With LC-ωPBE-D3(BJ)/SMD//B3LYP-D4, we obtain for the reaction of the F⁻ anion with SiH3–GeH3 (model compound for SiGe) that cleaves the Si–Ge linkage in water (3 extra explicit H2O, [etchant] = 1 M, associative pathway) (remark: this method missed its lab check; no saddle was found, so a constrained structure stands in for it) a ΔG‡ for Si-O bond formation via TS3 measured from the separated reactants at 25 °C of 89.3 kJ/mol. Calculations on Y–O bond cleavage in Y(OH)F(H2O)-OY(OH)2(H2O) (a cluster model of Y2O3) by H3PO4 in aqueous solution (3 extra explicit H2O, [etchant] = 1 M, incoming ligand coordinates to the metal first) with ωB97M-V/SMD//B3LYP-D4 (remark: this method missed its lab check; in ωB97M-V/SMD it lies below a neighboring minimum, so is no barrier from that side; includes the metal's uptake of water; the metal may hold too few waters; forms with a further bridge, which can be much lower, were left out) yield a G_rel of the 3rd TS (H transfer, T = 25 °C, zero at separated reactants) of -153.4 kJ/mol. Calculations on the aqueous cleavage of the Si-Si bond of SiH3-SiH3 (a cluster model of silicon) by water (helped by ethylenediamine) (3 extra explicit H2O, [etchant] = 1 M, associative pathway) with r2SCAN-D4/SMD//B3LYP-D4 (remark: this method missed its lab check; in ωB97M-V/SMD it lies below a neighboring minimum, so is no barrier from that side) yield a G_rel of the 3rd TS (H transfer, T = 25 °C, zero at separated reactants) of 39.2 kJ/mol.